Computed values

A neutral In vacancy (site 1 of 2) in AgCuIn2S4 (I-4) (32-atom cell, from the pure elements) was studied in PBE+D3(BJ) (remark: doubtful: it includes the strain energy of another functional's geometry), where its formation enthalpy equals 3.55 eV.

The (001) surface of open-framework Si (Si24) (Cmcm) (6.4 Å film, hydrogen-capped) was studied in DFT (PBE), where its CBM depth below vacuum equals 3.80 eV.

Within SevenNet-0 (machine-learned potential), GeWO5 (Pmc2_1, No. 26) is found to have a cell volume per atom of 14.9 Å³ per atom.

Within revPBE, the (101) FeO surface (P4_2/mmc, No. 131) (slab thickness = 7.3 Å) (remark: not the ground state) is found to have a N(E) within ~0.2 eV of E_F of 0.697 states/eV per atom, a spin polarisation in the vicinity of the Fermi level of -81.31 % and a maximum spin magnetic moment on a single atom of 3.133 Bohr magnetons.